crystal, case, method, remark, net Nb growth per cycle at 100 °C [atoms/nm²], net Si growth per cycle at 100 °C [atoms/nm²]
thermal ALD cycle Nb(CH₃O)₅ → purge → SiH₂Cl₂ → purge for NbSi₂ on the Si-terminated (101̄2) surface of NbSi₂, "doses: 10 Pa for 2 s then 100 Pa for 10 s, with 5 s purges", a mean-field microkinetic model on r2SCAN+rVV10//rev-vdW-DF2 (worse than guessing on published processes), "this model missed its lab check; growth from the precursor alone may be false; the model has no sink for the precursor's carbon, so any that stays limits growth; saturation is unsure, as dense layers rebuild the surface; no growth of NbSi2, with solid SiO2 favoured; that may be false, as this functional puts deposition too far uphill; not yet steady", 0.0058, 0.011